1. Cd2ZnSe2S in Cmc2_1, no. 36, Zn-site Al, in the growth that favours it most: r2SCAN+rVV10 with HSE06 band edges ΔH_f (E_F = E_VBM + E_g/2) -0.47 eV
2. Hf2Pd2AlSb in I-42d, Pd vacancy, in the growth that favours it most: r2SCAN with HSE06 band edges ΔH_f (E_F = E_VBM + E_g/2) 1.96 eV